r²SCAN predicts that Ir6Ge (P4/mmm) has a magnetization M of 0.00 μB per atom.
r²SCAN+U gives Mn2MoF7 (C2221) a magnetization M of 0.00 μB per atom.
r²SCAN predicts that trigonal Ni3Mo2N4 (P-31m, No. 162) has a magnetization M of 0.10 μB per atom.
HSE predicts that orthorhombic SrHgNb2O7 (Imma, No. 74) has a magnetization M of 0.00 μB per atom.